{"compound": "(2,4-dimethylpentadienyl)(ethylcyclopentadienyl)ruthenium adsorbed on bare α-MoO3(010)", "system": "undissociated, 0.77 molecules/nm²", "method": "r2SCAN+rVV10", "remark": "electrons probably enter the slab's conduction band, so it's sensitive to the cell and method", "deformation energy of the surface [eV]": 1.05, "deformation energy of the adsorbate [eV]": 1.16, "interaction energy of the deformed adsorbate and surface [eV]": -3.32, "nonlocal dispersion term of the adsorption energy [eV]": -0.74}
{"compound": "AlMe3 adsorbed on α-cristobalite SiO2(101) with 4.9 OCH3 per nm²", "system": "undissociated, 0.61 molecules/nm²", "method": "r2SCAN+rVV10", "remark": "at best metastable, as a reacted form is lower in r2SCAN+rVV10", "deformation energy of the surface [eV]": 0.29, "deformation energy of the adsorbate [eV]": 0.26, "interaction energy of the deformed adsorbate and surface [eV]": -1.61, "nonlocal dispersion term of the adsorption energy [eV]": -0.40}
{"compound": "atomic Cl adsorbed on fluorinated wurtzite ZnO(10-10), with 11.9 F per nm²", "system": "coverage 0.75 per nm²", "method": "r2SCAN+rVV10", "remark": "the gap nearly closes, so it's sensitive to the cell and method; the surface is metastable, as it has a lower form; a bond of the surface opens", "deformation energy of the surface [eV]": 2.04, "interaction energy of the deformed adsorbate and surface [eV]": -3.56, "nonlocal dispersion term of the adsorption energy [eV]": -0.23, "zero-point energy change on adsorption [eV]": 0.03, "highest harmonic wavenumber of the adsorbate [cm-1]": 307}
{"compound": "Hf(NMe2)4 adsorbed on TiN(111), with a full layer of NH in the places of the next N", "system": "coverage 0.68 per nm², intact", "method": "r2SCAN+rVV10", "remark": "an idealized termination", "deformation energy of the surface [eV]": 0.03, "deformation energy of the adsorbate [eV]": 0.13, "interaction energy of the deformed adsorbate and surface [eV]": -1.02, "nonlocal dispersion term of the adsorption energy [eV]": -0.74}
{"compound": "RuCpEt(CO)2 adsorbed on hydroxylated α-Al2O3(0001), with 15.3 bridging OH per nm²", "system": "coverage 0.73 per nm², intact", "method": "r2SCAN+rVV10", "deformation energy of the surface [eV]": 0.05, "deformation energy of the adsorbate [eV]": 0.02, "interaction energy of the deformed adsorbate and surface [eV]": -0.92, "nonlocal dispersion term of the adsorption energy [eV]": -0.48}
{"compound": "HCl on the bare Ta-terminated θ-TaN(0001) surface", "system": "undissociated, 1.12 molecules/nm²", "method": "r2SCAN+rVV10", "remark": "the surface is metastable, as it has a lower form; at best metastable, as a reacted form is lower in r2SCAN+rVV10", "deformation energy of the surface [eV]": 0.05, "deformation energy of the adsorbate [eV]": 0.01, "interaction energy of the deformed adsorbate and surface [eV]": -0.46, "nonlocal dispersion term of the adsorption energy [eV]": -0.17, "zero-point energy change on adsorption [eV]": 0.04, "highest harmonic wavenumber of the adsorbate [cm-1]": 2707}
{"compound": "GaCl3 adsorbed on bare Ir(111)", "system": "coverage 0.98 per nm², intact", "method": "r2SCAN+rVV10", "remark": "at best metastable, as a reacted form is lower in r2SCAN+rVV10", "deformation energy of the surface [eV]": 0.15, "deformation energy of the adsorbate [eV]": 2.05, "interaction energy of the deformed adsorbate and surface [eV]": -4.73, "nonlocal dispersion term of the adsorption energy [eV]": -0.59, "zero-point energy change on adsorption [eV]": 0.02, "highest harmonic wavenumber of the adsorbate [cm-1]": 422}
{"compound": "adsorbed O2 on bare Ni(111)", "system": "undissociated, 1.20 molecules/nm²", "method": "r2SCAN+rVV10", "remark": "at best metastable, as a reacted form is lower in r2SCAN+rVV10", "deformation energy of the surface [eV]": 0.12, "deformation energy of the adsorbate [eV]": 1.42, "interaction energy of the deformed adsorbate and surface [eV]": -3.31, "nonlocal dispersion term of the adsorption energy [eV]": -0.18, "zero-point energy change on adsorption [eV]": 0.04, "highest harmonic wavenumber of the adsorbate [cm-1]": 717}
{"compound": "Ti(OiPr)4 adsorbed on amorphous HfO2 with 6.7 OH per nm²", "system": "undissociated, 0.42 molecules/nm²", "method": "r2SCAN+rVV10", "remark": "one small patch, and a learned potential made the glass", "deformation energy of the surface [eV]": 1.59, "deformation energy of the adsorbate [eV]": 1.93, "interaction energy of the deformed adsorbate and surface [eV]": -6.08, "nonlocal dispersion term of the adsorption energy [eV]": -1.06}
{"compound": "InMe3 adsorbed on amorphous Si2N2O with 1.7 NH2, 3.4 OH and 3.4 NH per nm²", "system": "undissociated, 0.85 molecules/nm²", "method": "r2SCAN+rVV10", "remark": "one small patch, and a learned potential made the glass; the surface is metastable, as it has a lower form", "deformation energy of the surface [eV]": 0.19, "deformation energy of the adsorbate [eV]": 0.10, "interaction energy of the deformed adsorbate and surface [eV]": -1.33, "nonlocal dispersion term of the adsorption energy [eV]": -0.39}
{"compound": "acetic acid adsorbed on a free monolayer of MoS2", "system": "coverage 0.72 per nm², intact", "method": "r2SCAN+rVV10", "deformation energy of the surface [eV]": 0.00, "deformation energy of the adsorbate [eV]": 0.00, "interaction energy of the deformed adsorbate and surface [eV]": -0.31, "nonlocal dispersion term of the adsorption energy [eV]": -0.21}
{"compound": "SF6 on H-terminated Si(111), all top-layer Si dangling bonds capped by H", "system": "undissociated, 0.87 molecules/nm²", "method": "r2SCAN+rVV10", "deformation energy of the surface [eV]": 0.00, "deformation energy of the adsorbate [eV]": 0.00, "interaction energy of the deformed adsorbate and surface [eV]": -0.17, "nonlocal dispersion term of the adsorption energy [eV]": -0.14}
{"compound": "N2H4 on a β-Si3N4(0001) substrate with NH2 and NH areal densities of 6.0 and 6.0 nm⁻², respectively", "system": "undissociated, 0.67 molecules/nm²", "method": "r2SCAN+rVV10", "deformation energy of the surface [eV]": 0.06, "deformation energy of the adsorbate [eV]": 0.01, "interaction energy of the deformed adsorbate and surface [eV]": -0.51, "nonlocal dispersion term of the adsorption energy [eV]": -0.16, "zero-point energy change on adsorption [eV]": 0.05, "highest harmonic wavenumber of the adsorbate [cm-1]": 3528}
{"compound": "SiH3(NiPr2) on pristine cubic (bixbyite) Y2O3(111)", "system": "undissociated, 0.52 molecules/nm²", "method": "r2SCAN+rVV10", "deformation energy of the surface [eV]": 0.49, "deformation energy of the adsorbate [eV]": 2.14, "interaction energy of the deformed adsorbate and surface [eV]": -4.42, "nonlocal dispersion term of the adsorption energy [eV]": -0.63}
{"compound": "CH3F adsorbed on bare TiSi2(001), Strukturbericht type C54", "system": "undissociated, 0.64 molecules/nm²", "method": "r2SCAN+rVV10", "remark": "the thin slab distorts; the surface is metastable, as it has a lower form", "deformation energy of the surface [eV]": 0.03, "deformation energy of the adsorbate [eV]": 0.03, "interaction energy of the deformed adsorbate and surface [eV]": -0.78, "nonlocal dispersion term of the adsorption energy [eV]": -0.16, "zero-point energy change on adsorption [eV]": 0.04, "highest harmonic wavenumber of the adsorbate [cm-1]": 3170}
{"compound": "XeF2/H(1 ML, fcc)/Ru(0001)", "system": "undissociated, 0.99 molecules/nm²", "method": "r2SCAN+rVV10", "remark": "at best metastable, as a reacted form is lower in r2SCAN+rVV10", "deformation energy of the surface [eV]": 0.00, "deformation energy of the adsorbate [eV]": 0.00, "interaction energy of the deformed adsorbate and surface [eV]": -0.31, "nonlocal dispersion term of the adsorption energy [eV]": -0.22, "zero-point energy change on adsorption [eV]": 0.00, "highest harmonic wavenumber of the adsorbate [cm-1]": 534}
{"compound": "GeCl4/NiSi(010), clean surface, Pnma setting (b shortest)", "system": "undissociated, 0.89 molecules/nm²", "method": "r2SCAN+rVV10", "remark": "partly dissociated, with a bond stretched by over 18%; the thin slab distorts; the surface is metastable, as it has a lower form; at best metastable, as a reacted form is lower in r2SCAN+rVV10", "deformation energy of the surface [eV]": 0.28, "deformation energy of the adsorbate [eV]": 4.27, "interaction energy of the deformed adsorbate and surface [eV]": -7.26, "nonlocal dispersion term of the adsorption energy [eV]": -0.57, "zero-point energy change on adsorption [eV]": 0.00, "highest harmonic wavenumber of the adsorbate [cm-1]": 414}
{"compound": "HfCl4 adsorbed on fluorinated bixbyite In2O3(111), with 10.1 F per nm²", "system": "coverage 0.56 per nm², intact", "method": "r2SCAN+rVV10", "remark": "one of several forms of this termination; a bond of the surface opens", "deformation energy of the surface [eV]": 2.58, "deformation energy of the adsorbate [eV]": 1.62, "interaction energy of the deformed adsorbate and surface [eV]": -6.73, "nonlocal dispersion term of the adsorption energy [eV]": -0.54, "zero-point energy change on adsorption [eV]": 0.02, "highest harmonic wavenumber of the adsorbate [cm-1]": 377}
{"compound": "adsorbed Fe(CO)5 on bare Cu(111)", "system": "undissociated, 1.14 molecules/nm²", "method": "r2SCAN+rVV10", "remark": "at best metastable, as a reacted form is lower in r2SCAN+rVV10", "deformation energy of the surface [eV]": 0.00, "deformation energy of the adsorbate [eV]": 0.15, "interaction energy of the deformed adsorbate and surface [eV]": -0.69, "nonlocal dispersion term of the adsorption energy [eV]": -0.50}
{"compound": "PH3 adsorbate on dimerized Si0.5Ge0.5(100), 2×1 reconstruction, every dimer atom carrying exactly one Cl", "system": "undissociated, 0.82 molecules/nm²", "method": "r2SCAN+rVV10", "remark": "one random arrangement of the alloy", "deformation energy of the surface [eV]": 0.00, "deformation energy of the adsorbate [eV]": 0.00, "interaction energy of the deformed adsorbate and surface [eV]": -0.15, "nonlocal dispersion term of the adsorption energy [eV]": -0.10, "zero-point energy change on adsorption [eV]": 0.03, "highest harmonic wavenumber of the adsorbate [cm-1]": 2413}
{"compound": "MoO2Cl2 adsorbed on bare Pd(111)", "system": "coverage 0.95 per nm², intact", "method": "r2SCAN+rVV10", "remark": "at best metastable, as a reacted form is lower in r2SCAN+rVV10", "deformation energy of the surface [eV]": 0.10, "deformation energy of the adsorbate [eV]": 2.01, "interaction energy of the deformed adsorbate and surface [eV]": -3.85, "nonlocal dispersion term of the adsorption energy [eV]": -0.64, "zero-point energy change on adsorption [eV]": -0.01, "highest harmonic wavenumber of the adsorbate [cm-1]": 973}
{"compound": "atomic Cl adsorbed on fluorinated rutile SnO2(110), with 4.7 terminal F and 4.7 bridging F per nm²", "system": "coverage of 0.78 nm⁻²", "method": "r2SCAN+rVV10", "deformation energy of the surface [eV]": 0.01, "interaction energy of the deformed adsorbate and surface [eV]": -0.27, "nonlocal dispersion term of the adsorption energy [eV]": -0.11, "zero-point energy change on adsorption [eV]": 0.01}
{"compound": "WCl6 adsorbed on bare monoclinic ZrO2(-111)", "system": "coverage 0.75 per nm², intact", "method": "r2SCAN+rVV10", "remark": "at best metastable, as a reacted form is lower in r2SCAN+rVV10; a bond of the surface opens", "deformation energy of the surface [eV]": 2.51, "deformation energy of the adsorbate [eV]": 3.53, "interaction energy of the deformed adsorbate and surface [eV]": -7.80, "nonlocal dispersion term of the adsorption energy [eV]": -0.70}
{"compound": "tricarbonyl(1,3-cyclohexadiene)ruthenium adsorbed on bare Mo(110)", "system": "undissociated, 0.89 molecules/nm²", "method": "r2SCAN+rVV10", "deformation energy of the surface [eV]": 0.79, "deformation energy of the adsorbate [eV]": 4.76, "interaction energy of the deformed adsorbate and surface [eV]": -11.18, "nonlocal dispersion term of the adsorption energy [eV]": -1.07}